Calculated properties

r2SCAN+rVV10 gives a slab model of the orthorhombic Pca21 ZrO2 (100) surface (free-standing, 3 cation layers) (polar c axis, bare surfaces) (remark: this method missed its lab check; it may have no barrier to the lower form; only metastable) a bulk-referenced out-of-plane strain between cation planes 1 and 2 (labeled from the higher-vacuum-level side) of -1.3 % and a bulk-referenced out-of-plane strain between cation planes 2 and 3 (labeled from the higher-vacuum-level side) of 2.1 %. r2SCAN+rVV10 gives a (100) slab in vacuum with 8 cation layers cleaved from bulk rock-salt GaN (space group Fm-3m) (2×2 supercell, 2 HF adsorbed on each surface per 36 Å² cell) (remark: not checked against measurements; the film left that phase as it relaxed, and what it became depends on the search) a cation interlayer relaxation Δd_1,2 vs. bulk (counted from the surface inward, top and bottom averaged) of 30.0 %, a cation interlayer relaxation Δd_2,3 vs. bulk (counted from the surface inward, top and bottom averaged) of 28.5 %, a cation interlayer relaxation Δd_3,4 vs. bulk (counted from the surface inward, top and bottom averaged) of 28.2 % and a cation interlayer relaxation Δd_4,5 vs. bulk (counted from the surface inward, top and bottom averaged) of 28.2 %. r2SCAN+rVV10 predicts that a free-standing (210) film of 3 cation layers cut from antipolar orthorhombic (Pbca) HfO2 (indexed on a 10.0 × 5.2 × 5.0 Å cell, bare) (remark: this method missed its lab check; it may have no barrier to the lower form; only metastable) has a bulk-referenced out-of-plane strain between cation planes 1 and 2 (labeled from the higher-vacuum-level side) of 6.1 % and a bulk-referenced out-of-plane strain between cation planes 2 and 3 (labeled from the higher-vacuum-level side) of -16.6 %. r2SCAN+rVV10 predicts that an isolated slab of 4 cation layers cleaved from bulk rutile SnO2 (P42/mnm) along the (110) plane (2×1 slab, both faces treated alike, 1 × (2 N substituting 3 O) per face, per 43 Å² cell) (remark: not checked against measurements) has a cation interlayer relaxation Δd_1,2 vs. bulk (counted from the surface inward, top and bottom averaged) of 0.2 % and a cation interlayer relaxation Δd_2,3 vs. bulk (counted from the surface inward, top and bottom averaged) of 0.2 %. r2SCAN+rVV10 predicts that an unsupported (100) nanosheet of 6 cation layers taken from the θ polymorph of Al2O3 (C2/m) (Cl-substituted ending, 1 times 2 Cl in place of one O, per face per 33 Å² cell, 2×1, hkl relative to a 11.8 Å × 2.9 Å × 5.6 Å cell) (remark: not checked against measurements) has a cation interlayer relaxation Δd_1,2 vs. bulk (counted from the surface inward, top and bottom averaged) of 2.1 %, a cation interlayer relaxation Δd_2,3 vs. bulk (counted from the surface inward, top and bottom averaged) of -0.1 % and a cation interlayer relaxation Δd_3,4 vs. bulk (counted from the surface inward, top and bottom averaged) of 0.0 %. r2SCAN+rVV10 predicts that a substrate-free Hf0.5Zr0.5O2 film 8 cation layers thick, cut parallel to the (100) plane of the tetragonal P42/nmc crystal (indices in the a, b, c = 3.6, 3.6, 5.2 Å setting, Hf/Zr alternating plane by plane, after adsorption of 3 NH3 per side per 37 Å² cell) (remark: not checked against measurements) has a cation interlayer relaxation Δd_1,2 vs. bulk (counted from the surface inward, top and bottom averaged) of -14.6 %, a cation interlayer relaxation Δd_2,3 vs. bulk (counted from the surface inward, top and bottom averaged) of 10.4 %, a cation interlayer relaxation Δd_3,4 vs. bulk (counted from the surface inward, top and bottom averaged) of -5.1 % and a cation interlayer relaxation Δd_4,5 vs. bulk (counted from the surface inward, top and bottom averaged) of 4.7 %.